Simulation summary

| Crystal | Symmetry | Case | Functional | Result |
|---|---|---|---|---|
| trigonal Pb4S2SeTe | #156 | - | LDA | electron effective mass 0.23 m_e |
| tetragonal rutile VO2 | - | ε_biax = +1.2% in the (001) plane | WC | magnetic moment 0.33 μB/atom |